First-principles data

We ran DFT (r2SCAN) on BaCu2HfTe4 (I222) and found that its effective mass of electrons is 0.50 mₑ. When Cs2NaLuI6 (Fm-3m) is calculated with WC (remark: doubtful), the effective mass of electrons is 0.97 mₑ. When FrScSe2 (R-3m) is calculated with r2SCAN+D3(BJ)-ATM, the effective mass of electrons is 0.53 mₑ. When AlPbO3 (P-31m) is calculated with LAK, the effective mass of electrons is 0.15 mₑ. We ran DFT (LDA) on Li2TlI3 (P-4m2) and found that its effective mass of electrons is 0.41 mₑ. When Mg2HfS3O (Cm) is calculated with DFT (PBEsol) (remark: doubtful), the effective mass of electrons is 1.33 mₑ. We ran HISS+SOC on La2SeSCl2 (Pmn2_1) and found that its effective mass of electrons is 0.56 mₑ. When MgK2ZnH4F2 (I4/mmm) is calculated with MS-PBEl, the effective mass of electrons is 0.42 mₑ.